Calculated properties

According to r2SCAN, La2Au3Ga [Pmm2] has a Ga 4s electron count per atom (filled states) of 1.3, a band center ε_4s − E<sub>F</sub> of occupied Ga states of -6.40 eV, a Ga 4p electron count per atom (filled states) of 2.3 and a band center ε_4p − E<sub>F</sub> of occupied Ga states of -2.28 eV.